Calculated properties

spinel ZnGa2O4; r2SCAN; thermal expansion contribution to the band gap temperature coefficient at room temperature: -0.15 meV/K; lattice expansion contribution to the zero-point renormalization of the band gap: -58 meV; ΔEg(300 K) from thermal expansion (incl. zero-point): -81 meV